At the PBEsol+D3(BJ) level, cristobalite-type GeO2 in No. 92 (-2.4% uniaxial strain along [110]) shows a hole mass (harmonic mean over directions) of 2.437 m_e, an energy relative to the unstrained cell of 0.737 meV/atom and a uniaxial stress, positive in tension of -0.499 GPa.
According to rev-vdW-DF2, RuO4 in No. 15 (+2% biaxial strain in the (001) plane) has an energy relative to the unstrained cell of 0.210 meV/atom and a mean in-plane stress, positive in tension of 0.440 GPa.
At the PBEsol+SOC level, Ce2MnIr4As3 in No. 115 (remark: not the ground state) shows a density of states within about 0.2 eV of the Fermi level of 0.949 states/eV per atom, a largest spin moment on one atom of 2.571 μB and a largest orbital moment on one atom, in size of 0.074 μB.
According to DFT-r2SCAN, LuTaO4 in No. 141 has a hole mass (harmonic mean over directions) of 1.602 m_e and a median energy of the optical transitions of 9.202 eV.
According to PET-OMat-S (machine-learned potential), PdAg2Cu3Sn6 in No. 156 has a volume of 21 Å³ per atom.
According to DFT-HSE06, ScPb2TaO6 in I4/m (at 6 GPa) has a computed band gap of 3.4 eV.
According to DFT-HSE06, alpha-NbO2 in I41/a (at 3 GPa) has a lowest optical phonon at the zone centre (negative if imaginary) of 73.34 cm⁻¹.
At the SevenNet-0 (machine-learned potential) level, GePb6C6Sn in R3m (remark: without LO-TO splitting) shows a highest zone-center phonon frequency of 630 cm⁻¹.
As measured, CdTe (F-43m) has a hole mass of 0.63 m_e. At the rSCAN level, hexagonal CdTe shows a hole mass (harmonic mean over directions) of 0.242 m_e.
At the HSE06+D3(BJ) level, ordered WTe1.75S0.25 in No. 6 (-0.75% biaxial strain in the (001) plane) shows a computed band gap of 0.0 eV.
At the r2SCAN-L level, Li2TiI6 in P-31m (remark: doubtful) shows a mean electron effective mass of 2.33 electron masses.
According to DFT-r2SCAN, Pb2SnHf3O9 in No. 123 has a volume of 14 Å³ per atom.
At the PET-OMAD-S (machine-learned potential) level, Li2AlGaSe4 in No. 82 (remark: without LO-TO splitting) shows a highest zone-center phonon frequency of 359 cm⁻¹.
At the DFT-r2SCAN level, Pt10AlGaAs2 in No. 139 shows a density of states within about 0.4 eV of the Fermi level of 0.207 states/eV per atom.
According to rev-vdW-DF2, SnGeSeTe3 in No. 36 has a volume of 30 Å³ per atom.
According to DFT-PBEsol, Ca2Pd2TeSeO12 in No. 5 has a volume of 12 Å³ per atom.
At the rev-vdW-DF2 level, SnTiSe4 in C2/m shows a formation energy of -0.7 eV per atom.
At the mBEEF level, Fe4PtPd in No. 216 (spins up-up-down-down) shows a computed band gap of 0.0 eV.
At the DFT-r2SCAN level, beta-Ge3N4 in P63/m shows a mean electron effective mass of 0.25 electron masses.
According to DFT-r2SCAN, Ti4TaCu5 in P4/mmm has a formation energy of 0.0 eV per atom.
According to TPSS, PtAu in No. 166 has a volume of 16 Å³ per atom.
According to AM05, ordered WGe0.75Si1.25 in No. 8 (+3.6% biaxial strain in the (010) plane) has a volume of 15 Å³ per atom.
At the DFT-PBEsol level, Sr2LuSbO6 in No. 12 shows a bulk modulus of 148 GPa.
According to DFT-HSE06, ordered Ge1.5Si1.5N4 in No. 5 (remark: doubtful) has a hole mass (harmonic mean over directions) of 1.386 m_e.
According to DFT (LDA), Li2Lu2Pd2PbSi in No. 160 (remark: doubtful: it includes the strain energy of another functional's geometry) has a formation energy of -0.7 eV per atom.
According to DFT-PBEsol, CoMn3 in No. 129 (remark: doubtful) has a volume of 10 Å³ per atom.
At the M06 level, InSeS in No. 14 shows a computed band gap of 2.6 eV.
According to DFT-r2SCAN, Ba3HfGeO7 in No. 107 has a density of 7.255 g/cm³, a mean distance to the nearest neighbour of 2.173 Å, a lattice constant a of 4.096 Å, a lattice constant c of 21.15 Å and a mean distance from the Ba site to its first shell of neighbours of 2.848 Å.
According to PET-MAD-S 1.6 (machine-learned potential), Pb3SnSe2Te2 in No. 160 has a formation energy of -0.5 eV per atom.
According to DFT-r2SCAN, Ag4NiPtSe4 in Cm (remark: doubtful: the gap is so narrow that the bands may be crossed or inverted) has a computed band gap of 0.1 eV.
According to DFT-HSE06, MnRuGe in No. 194 (on the lattice of MnCoGe) has a density of states within about 0.2 eV of the Fermi level of 0.266 states/eV per atom, a spin polarisation near the Fermi level of 17.73 % and a largest spin moment on one atom of 3.713 μB.
According to r2SCAN-L, CrPt5P in No. 123 (spins alternating (001) planes) (remark: doubtful: it includes the strain energy of another functional's geometry) has an energy relative to the ferromagnetic start of 28.26 meV per Cr atom.